Simulation summary

Formula & Symmetry & System & Functional & Remark & Result \\
\hline
Rh & Fm-3m & freestanding (100) thin film (t = 3.04 nm), number of atomic layers: 16, T: 300 K, transport axis: [011] & RPBE on rescaled r2SCAN geometries & not checked against measurements & ballistic conductance per unit width 70.3 G₀/nm; area-normalized ballistic conductance 1.77 ×10¹⁵ S/m²; bulk-normalized ballistic conductance per area 0.782; conductivity normalised by its bulk value at the same constant τ 0.630 \\
NiAl & Pm-3m & freestanding (110) thin film (t = 1.82 nm), slab of 9 atomic layers, ordered F adlayer (8.6 atoms/nm²) on the top surface, 300 K, transport along [001] & RPBE on rescaled r2SCAN geometries & not checked against measurements & ballistic-limit G/W (chemical potential shift Δμ = -0.2 eV) 18.9 G₀/nm; ballistic-limit G/W (chemical potential shift Δμ = -0.1 eV) 20.3 G₀/nm; ballistic-limit G/W (chemical potential shift Δμ = +0.1 eV) 20.5 G₀/nm; ballistic-limit G/W (chemical potential shift Δμ = +0.2 eV) 19.8 G₀/nm \\